First-principles data

BaGa2O4 (Cmc21, no. 36), at 600 kelvin; r²SCAN; intragrain lattice thermal conductivity along a for a grain size of 100 nm: 1.2 W/m·K; phonon thermal conductivity in the b direction inside one 100 nm grain: 1.2 W/m·K; c-axis lattice thermal conductivity of a single 100 nm grain: 1.3 W/m·K
CaAl2Si2O8 (P-3c1, no. 165), at 600 kelvin; r²SCAN; intragrain lattice thermal conductivity along a for a grain size of 100 nm: 4.7 W/m·K; phonon thermal conductivity in the b direction inside one 100 nm grain: 4.7 W/m·K; c-axis lattice thermal conductivity of a single 100 nm grain: 2.8 W/m·K
WOF3 (P212121, no. 19), at 300 kelvin; r2SCAN+U; intragrain lattice thermal conductivity along a for a grain size of 100 nm: 1.5 W/m·K; phonon thermal conductivity in the b direction inside one 100 nm grain: 2.4 W/m·K; c-axis lattice thermal conductivity of a single 100 nm grain: 1.8 W/m·K
epsilon-FeO(OH) (Pmn21), at 300 K; r2SCAN+U; intragrain lattice thermal conductivity along a for a grain size of 100 nm: 12 W/m·K; phonon thermal conductivity in the b direction inside one 100 nm grain: 6.5 W/m·K; c-axis lattice thermal conductivity of a single 100 nm grain: 8.1 W/m·K